{"compound": "adsorbed CH3C(CH2)NH2 on Pt(111)", "method": "optB88-vdW//rev-vdW-DF2", "remark": "the same calculation in rev-vdW-DF2 missed its lab check", "adsorbate binding energy (negative = attractive) [eV]": -1.98, "formation energy relative to CH4(g), NH3(g) and H2(g) [eV]": 1.23}
{"compound": "bixbyite In2O3", "system": "H_i-O_i, net spin 1 μB at charge +2 and 0 μB at charge +1, in a metastable form at charge +1", "method": "HISS", "remark": "the pair isn't bound at some charges; such values missed their lab check", "vertical emission energy for radiative electron capture at charge state +2 [eV]": 0.76}
{"compound": "pristine MgO(100)", "system": "ordered monolayer of the thiol C18H38S (R-SH → RS* + H*, R = octadecyl, H* on a surface anion), 3.25 molecules per nm², 2 per cell", "method": "rev-vdW-DF2", "remark": "protons moved, so the layer isn't quite the equation's product", "no. of gauche bonds in tails [per cell]": 0, "⟨N_bonds⟩ (molecule–surface) [per molecule]": 1, "mean bond length between adsorbate S and surface Mg [Å]": 2.69}
{"compound": "beta-Si3N4", "system": "O_N-H_i, on the N site with 3 Si neighbours at a mean 1.74 Å, net spin 0 μB at charge -2 and 1 μB at charge -3, in a metastable form at charge -2", "method": "HSE06 hybrid DFT", "remark": "it has rearranged away from the named sites; one charge is never the lowest (negative U); the pair isn't bound at some charges", "transition level ε(2-/3-) measured from the VBM [eV]": 5.54, "transition level ε(2-/3-) measured down from the CBM [eV]": 0.22}
{"compound": "Si", "system": "Bi_Si-Pt_Si, charge 0, spin 1/2, about Cs symmetry, nucleus: Si with 4 Si at 2.35 to 2.36 Å, 5.6 Å from the atom with the most spin", "method": "PBEsol on HSE06 geometries", "remark": "the ground state is unsure; the isotropic part lacks core polarization", "A_iso(²⁹Si) [MHz]": -20.7, "silicon-29 dipolar hyperfine coupling constant (A∥ − A_iso)/2 [MHz]": -3.17}
{"compound": "SnF4(001)", "system": "reaction Sn* + 4 F* + 2 PEt3(g) → Sn vacancy + SnF4(PEt3)2(g) at a top Sn atom (originally bonded to 6 F), 1.65 nm² cell", "method": "rev-vdW-DF2//r²SCAN+rVV10", "remark": "not checked against measurements", "energy of the overall reaction per atom removed [eV]": 0.59}
{"compound": "Zn at the Σ9 symmetric tilt grain boundary with [1-10] tilt axis and (114) habit plane in fcc Cu", "system": "substituting for Cu on the boundary plane, one solute atom per 1.08 nm²", "method": "r2SCAN meta-GGA", "remark": "this method missed its lab check", "segregation energy ΔE_seg from a bulk Cu substitutional site (negative if bound) [eV]": -0.01}
{"compound": "uncovered (111) face of aluminum", "system": "C atom (in CH2O; bonded to 2 H and O, and to Al of the surface) of the adsorbed product of the step OMe* → H2C=O* + H* (earlier: OMe is adsorbed alone), coverage 0.91 per nm²", "method": "r²SCAN on r²SCAN+rVV10 geometries", "remark": "the product may have lower forms", "Bader atomic charge q(C) in the electronic ground state [e]": -0.22, "C Bader charge (core-hole state, incl. hole charge) [e]": -0.84, "increase in the adsorbate's Bader electron population with the core hole (an overestimate of the charge transfer)": 0.46}
{"compound": "HCHO* → CH2* + O* on Ru(0001) at a DMBD precoverage of 1.3 nm⁻²", "system": "1.59 nm² cell, dmbd: 2,3-dimethylbutadiene", "method": "harmonic transition-state theory on RPBE//rev-vdW-DF2", "200 °C forward rate constant, log10(k/s⁻¹)": 4.7, "300 °C forward rate constant, log10(k/s⁻¹)": 6.2, "400 °C forward rate constant, log10(k/s⁻¹)": 7.3, "base-10 logarithm of the per-site reverse rate constant in s⁻¹ at 300 °C and unit coverages": -4.3}
{"compound": "amorphous oxide of Ga and Zn in the atomic ratio 1:5", "system": "O atom (neighbours Zn at 1.91 Å (which has 4 O), Zn at 1.92 Å (4 O), Zn at 1.92 Å (4 O), Zn at 2.41 Å (4 O); 2.79 Å from the defect) at interstitial H (charge -1; as H on metal; nearest metals Zn at 1.6 Å, Zn at 1.6 Å, Zn at 2.8 Å, Zn at 2.9 Å and Zn at 3.2 Å)", "method": "r²SCAN ΔSCF", "remark": "not checked against measurements; a learned potential made the glass; usually not the lowest form at this charge; includes a lasting rearrangement of the glass; without the cell's charged background, about 0.2 eV higher per unit of positive charge", "ΔE_B(O 1s) with respect to the pristine-film O average [eV]": -0.58}
{"compound": "an O vacancy near the interface of amorphous La2O3 on amorphous HfO2", "system": "1.3 Å into the amorphous HfO2 from interface 1, total charge +1, reaction: H in the O vacancy → the vacancy + H on a nearby anion", "method": "HISS + transition-state theory with a kT/h prefactor", "remark": "one path at one site in one model; not checked against measurements", "log10 of the ZPE-corrected forward rate constant in s⁻¹ at 125 °C": -21.7, "log10 of the ZPE-corrected forward rate constant in s⁻¹ at 400 °C": -7.3}
{"compound": "intermediate in the aqueous cleavage of the Ge-Ge bond of Ge(GeH3)2(OH)-GeH3 (a cluster model of germanium) by HF2⁻ with NH4⁺", "system": "3 further explicit waters, etchant at 1 mol/L, its parts already together, direct path with no adduct; at this point: with the bond broken and a new group on the center", "method": "ωB97M-V/SMD//B3LYP-D4", "charge of the central Ge in Knizia's intrinsic atomic orbital scheme [e]": 0.92, "partial charge on the leaving germanium from intrinsic atomic orbital analysis [e]": -0.40, "WBI of the newly formed Ge–F bond": 0.51}
{"compound": "GaAs", "system": "point defect Na_Ga, in its lowest form at each charge", "method": "HSE06 hybrid DFT", "remark": "the spin is unsure", "ΔE_f (q = 0) at a hydrostatic volume change ΔV/V_0 = -1.5% [meV]": 95, "ΔE_f (q = 0) at a hydrostatic volume change ΔV/V_0 = +1.5% [meV]": -98, "strain-induced change in formation energy of the defect in charge state 0, most favourable orientation, (001) biaxial strain of -2% [meV]": 64, "strain-induced change in formation energy of the defect in charge state 0, most favourable orientation, (001) biaxial strain of +2% [meV]": -228, "change in defect formation energy at -1% strain under uniaxial stress along [110] for charge state 0, most favorable orientation [meV]": 20, "change in defect formation energy at +1% strain under uniaxial stress along [110] for charge state 0, most favorable orientation [meV]": -62}
{"compound": "gaseous CuI", "system": "name: copper monoiodide", "method": "binary-encounter-Bethe (BEB) theory on G0W0 levels//ωB97X-D3(BJ)", "remark": "not checked against measurements", "Maxwellian EII rate coefficient at kT_e = 2 eV [m³/s]": 5.4e-16, "Maxwellian EII rate coefficient at kT_e = 3 eV [m³/s]": 3.4e-15, "Maxwellian EII rate coefficient at kT_e = 5 eV [m³/s]": 1.7e-14, "Maxwellian EII rate coefficient at kT_e = 10 eV [m³/s]": 7.3e-14}
{"compound": "monoclinic Ga2O3", "system": "point defect Rh_Ga, charge +1, spin 1/2, on the Ga site with 6 O at a mean 2.00 Å, about Cs symmetry, nucleus: Ga with 4 O at 1.82 to 1.90 Å, 3.34 Å from the atom with the most spin", "method": "DD-PBE0 on HSE06 geometries", "remark": "the isotropic part lacks core polarization", "isotropic hf interaction constant a of ⁶⁹Ga [MHz]": 16.2, "⁶⁹Ga anisotropic hyperfine parameter b (A∥ = a + 2b) [MHz]": 2.72}
{"compound": "ZnO (wurtzite), Y content 4.17% of cation sites, compensating cation vacancies 2.08% of cation sites", "system": "stress-free, one quasi-random Zn45Y2O48 cell, uniform polarization reversal through the layered hexagonal structure", "method": "DFT-LDA", "remark": "the same calculation in r2SCAN+rVV10 missed its lab check; includes an atom's hop to another site; real films switch at far lower fields", "intrinsic coercive field from the maximum slope of the switching path, forward [MV/cm]": 20.4, "backward intrinsic coercive field (maximum-slope estimate from the switching path) [MV/cm]": 20.0}
{"compound": "amorphous phase of In-Ga-Zn-O with 5:1:6 cation stoichiometry", "system": "Zn atom (bonded to 4 O; 2.75 Å from the defect) at interstitial H (charge +1; as a hydroxyl; nearest metals Zn at 2.4 Å, Ga at 2.6 Å, Zn at 2.6 Å, Zn at 2.7 Å and In at 2.8 Å)", "method": "r2SCAN meta-GGA", "remark": "such values missed their lab check; a learned potential made the glass", "⁶⁷Zn quadrupole coupling C_Q (eQV_zz/h) [MHz]": 21.2, "η_Q": 0.67}
{"compound": "BaTiO3 (perovskite, 8 f.u. cell, 1 Nb in place of Ti, 1 N in place of O)", "system": "lowest arrangement found, stress-free, space group Cm, pseudocubic axes a ≤ b ≤ c, single domain at 0 K and fixed strain", "method": "DFT-LDA", "remark": "the same calculation in r2SCAN+rVV10 missed its lab check; the cell is polar, so this may be a frozen ferroelectric's response", "smallest eigenvalue of the static dielectric tensor": 36.7, "middle principal value of the diagonalised static permittivity tensor": 79.0, "largest eigenvalue of the static dielectric tensor": 103}
{"compound": "slab model of the orthorhombic Pca21 HfO2 (010) surface (free-standing, 6 cation layers)", "system": "polar axis c, 2×1 cell, bare, doped with 2 Gd for Hf and 1 O vacancy per 53 Å² cell, dopants in the outermost cation layer at the face with the higher vacuum level before doping", "method": "r²SCAN on r²SCAN+rVV10 geometries", "remark": "not checked against measurements", "solution energy E_sol referenced to C-type Gd2O3 and monoclinic HfO2 [eV per Gd]": -0.181, "vacuum-level shift on doping at the face where the level was initially higher minus that at the face where it was initially lower [eV]": -1.90}
{"compound": "the gas-phase ligand exchange Ti(CH3)Cl3 + Al(N(CH3)2)3 → Ti(N(CH3)2)Cl3 + Al(N(CH3)2)2(CH3)", "method": "ωB97M-V//ωB97X-D3(BJ)", "remark": "not checked against measurements", "H(TS) − H(separated reactants) at 298 K on the singlet (S = 0) surface [kJ/mol]": -11.3}
{"compound": "zinc-blende ZnS(110) at 1 ML H2S (one per top Zn), a third of it split into SH and H", "system": "surface S atom (bonded to Zn, and to Si of the adsorbate; accepting 2 H bonds from S; 0.1 Å below the adsorbate-free surface's top heavy atom) beside the adsorbed product of the step S-H* + SiH3(NiPr2) → S-SiH3* + HNiPr2, coverage 0.82 per nm²", "method": "r²SCAN+rVV10", "remark": "the surface is metastable, as it has a lower form; the product may have lower forms", "S-Zn bond distance [Å]": 2.30, "interatomic distance of the S-Si bond (substrate to adsorbate) [Å]": 2.12, "shortest accepted hydrogen-bond distance r(H···A) with S as donor [Å]": 2.23}
{"compound": "H interstitial (H_i) near the interface, o-HfO2(100) on a-SiO2", "system": "4.0 Å into the orthorhombic HfO2 from interface 2, bonded to 1 O at charge +1, bonded to 3 Hf at charge -1", "method": "HISS", "remark": "one site in one model; the same calculation in HSE06 missed its lab check", "E(+1/-1) − E_v, orthorhombic HfO2 [eV]": 4.65}
{"compound": "sphalerite-type GaN with Li and Zr occupying 8.33% and 16.7% of the cation sublattice, respectively", "system": "stress-free, one quasi-random Ga36Zr8Li4N48 cell", "method": "r2SCAN meta-GGA", "remark": "not checked against measurements", "E − E_wz [meV per formula unit]": 79.4}
{"compound": "argutite (GeO2)", "system": "point defect Zn_Ge, charge 0, spin 1, about Cs symmetry, nucleus: O with 2 Ge at 1.95 to 1.97 Å and 1 Zn at 2.09 Å, with the most spin", "method": "HSE06 hybrid DFT", "smallest-magnitude principal value of the ¹⁷O hyperfine tensor [MHz]": 30.9, "oxygen-17 hyperfine interaction tensor eigenvalue with the middle absolute value [MHz]": 36.6, "¹⁷O HFC principal value A_ii (greatest in magnitude) [MHz]": -153, "core contribution to the ¹⁷O Fermi contact term [MHz]": 55.9}